Simulation summary

Compound & Space group & System & Method & Result \\
\hline
Be₄CdS₃Te₂ & Imm2 & - & DFT-PBEsol & average volume per atom 19.1 Å3/atom \\
XeF₂ & I4/mmm & [001] axis strained uniaxially by +1.5% & DFT (LDA) & electron band mass 1.21 m₀ \\
rock-salt LuBi & Fm-3m & -1.5% uniaxial strain along [001] & PET-OMAD-S (machine-learned potential) & energy relative to the unstrained structure 2.363 meV per atom; uniaxial stress (tension positive) -1.710 GPa \\
MoVS₂Se₂ & R3m & under biaxial strain of -0.8% in the (0001) plane & r²SCAN+D3(BJ) & N(E) within ~0.2 eV of E_F 0.147 states/eV per atom; spin polarization near the Fermi level -64.35 %; largest local magnetic moment (spin contribution) 0.998 μ_B; energy relative to the unstrained structure 1.855 meV per atom; direction-averaged in-plane stress σ_ip (positive for tension) -1.920 GPa \\
Ir₄La₂Si₄ON & P4/mmm & - & DFT-HSE06 & calculated energy band gap 0.00 eV \\
Au₄MgSb₂ & P4₂/mnm & - & MACE-MPA-0 (machine-learned potential) & formation energy per atom -0.09 eV atom⁻¹ \\
Ge₅Si₄C & Imm2 & (001) in-plane biaxial strain of +3%, no out-of-plane cell relaxation & MACE-MPA-0 (machine-learned potential) & energy relative to the unstrained structure 17.16 meV per atom; direction-averaged in-plane stress σ_ip (positive for tension) 4.328 GPa \\
NiAuS₂ & P2/c & - & PET-OMat-S (machine-learned potential) & formation energy per atom -0.19 eV atom⁻¹ \\